Computed values

Crystal; Symmetry; Case; Theory; Remark; Result
PtAl2; Fm-3m; N trapped at a vacancy of Pt, N next to 4 Al; r²SCAN; "not checked against measurements; the lowest interstitial has a host atom off its site, which may take a high barrier to reach; in the undisturbed crystal it would dissolve less, bind to vacancies much more strongly and perhaps move faster"; "binding energy of interstitial N to the vacancy (positive if they attract, without zero-point energy) 1.84 eV; binding energy of interstitial N to the vacancy (positive if they attract, with zero-point energy) 1.84 eV"
Ta2AlC; P6_3/mmc; one N atom captured by the C monovacancy, N at a site neighboring 6 Ta; PBEsol on rescaled r2SCAN geometries; not checked against measurements; "binding energy of interstitial N to the vacancy (positive if they attract, without zero-point energy) 1.34 eV; binding energy of interstitial N to the vacancy (positive if they attract, with zero-point energy from r2SCAN) 1.35 eV"